Calculated properties

Q: What does r2SCAN give for ZrPd₁₄Ag in P4/mmm, tetragonal?
A: The reflectance (450 nm) is 60 %, the reflectance (550 nm) is 62 %, the reflectance (633 nm) is 67 % and the reflectance (650 nm) is 68 %.

Q: What does r2SCAN give for Y₂Ni₃Ge in R-3m, rhombohedral?
A: The reflectance (450 nm) is 46 %, the reflectance (550 nm) is 47 %, the reflectance (633 nm) is 58 % and the reflectance (650 nm) is 60 %.

Q: What does r2SCAN give for Ta₃Al in Pm-3n, cubic?
A: The reflectance (450 nm) is 57 %, the reflectance (550 nm) is 60 %, the reflectance (633 nm) is 59 % and the reflectance (650 nm) is 58 %.

Q: What does r2SCAN give for Ag₆AuIn in P-6m2, hexagonal?
A: The reflectance (450 nm) is 73 %, the reflectance (550 nm) is 86 %, the reflectance (633 nm) is 89 % and the reflectance (650 nm) is 89 %.